{"compound": "pristine TiN(100)", "system": "Ga atom (in ClGa; bonded to Cl) of reacted GaCl3 (split into ClGa (on Ti) and 2 × Cl (on Ti)), coverage 0.86 × 10¹⁴ cm⁻²", "method": "r²SCAN ΔSCF on r²SCAN+rVV10 geometries", "remark": "its lab check passed, but had no case like this; its calibration, in a metal, may not carry over; other products may be lower", "Ga 2p3/2 binding energy (referenced to the Fermi level, calibrated to one measured line) [eV]": 1117.93}
{"compound": "bare β-Ga2O3(010)", "system": "surface Ga atom (bonded to 3 O, and to N of the adsorbate; 0.1 Å below the adsorbate-free surface's top heavy atom; one of 2 alike) beside intact adsorbed SiMe2(NMe2)2, coverage 0.73 per nm²", "method": "r²SCAN ΔSCF on r²SCAN+rVV10 geometries", "remark": "its lab check passed, but had no case like this; the surface is metastable, as it has a lower form; its calibration, in a metal, may not carry over; at best metastable, as a reacted form is lower", "Ga 2p3/2 BE (vs. E_vac of the adsorbate-free surface, one-point calibration to experiment) [eV]": 1123.12}
{"compound": "pristine In0.5Ga0.5As(110)", "system": "surface Ga atom (bonded to 3 As, and to F of the adsorbate; 0.5 Å below the adsorbate-free surface's top heavy atom) beside reacted SF6 (split into F3S (with no bond to the surface), F (on In), F (on As) and F (on Ga)), coverage 0.69 × 10¹⁴ cm⁻²", "method": "HSE06 ΔSCF on r²SCAN+rVV10 geometries", "remark": "its lab check passed, but had no case like this; the alloy is an ordered stand-in; its calibration, in a metal, may not carry over; other products may be lower", "Ga 2p3/2 BE (vs. E_vac of the adsorbate-free surface, one-point calibration to experiment) [eV]": 1121.94}
{"compound": "dimerized Si(100) (2×1) fully covered by OH/H pairs, one per dimer, with the OH groups in line along one side of the row", "system": "Ga atom (in C2H6Ga; bonded to 2 C, and to 2 O of the surface) of the adsorbed product of the step O-H* + GaMe3 → O-GaMe2* + CH4, coverage 0.85 × 10¹⁴ cm⁻²", "method": "HSE06 ΔSCF on r²SCAN+rVV10 geometries", "remark": "its lab check passed, but had no case like this; the surface is metastable, as it has a lower form; its calibration, in a metal, may not carry over; the product may have lower forms", "Ga 2p3/2 BE (vs. E_vac of the adsorbate-free surface, one-point calibration to experiment) [eV]": 1121.89}